We ran DFT-HSE06 on oxygen vacancy with incorporated fluorine near the interface between amorphous ZrO2 and the amorphous Al2O3 beneath it (within non-crystalline Al2O3, 0.1 Å from interface no. 1) (remark: one site in one model; a metastable level; the glass itself may hold the carrier; this method missed its lab check) and found that its transition level above valence band of amorphous ZrO2 (0/-1) is 4.58 eV.